We ran PBEsol ΔSCF on r²SCAN+rVV10 geometries on an O atom (in a molecule with no bond to the surface; bonded to B and C; accepting an H bond from O; one of 3 alike) of intact adsorbed B(OEt)3 on α-cristobalite SiO₂(101) slab with single (Q3) silanols at a coverage of 4.9 nm⁻² (0.61 nm⁻² coverage) (remark: its lab check passed, but had no case like this) and found that its core-level O 1s binding energy (from the vacuum level of the adsorbate-free surface, calibrated to one measured line) is 538.90 eV and its core-level O 1s binding-energy shift (relative to the substrate's own line) is 0.96 eV.